Calculated properties

Formula	Case	Method	Remark	E(TS) − E(adsorbed reactants) [eV]	Relative TS energy (separated reactants = 0) [eV]	Reverse activation energy from an intermediate [eV]	Effective activation energy Ea,eff (largest rise from any state to any subsequent state, desorption included) [eV]
SiO2 (amorphous, OH surface density 4.1/nm²)	etch step (*O)Si(OH)3 + H2O(g) + NH3(g) → *OH + NH3(g) + Si(OH)4(g) (H2O breaking the last Si-O back bond, with NH3 as the proton's relay; once the site has reacted with 2 H2O), initial d(Si-O) = 1.60, 1.61, 1.63, 1.64 Å at the reacting Si, 1.63 Å bond broken, cell area 1.45 nm²	rev-vdW-DF2//r2SCAN+rVV10	r2SCAN+rVV10 missed its lab check on barriers; a higher saddle may lie on the way; one patch of a glass that a learned potential made; one site of one small amorphous model; the reference surface relaxed to a lower form; the surface is metastable, as it has a lower form	1.14	-0.34	1.01	2.27